Compound	System	Method	Remark	Maximum total EI cross section [Å²]
gaseous B(NH3)	name: ammineboron	binary-encounter-Bethe (BEB) theory on Hartree-Fock orbitals with an ωB97M-V threshold	this method missed its lab check	6.42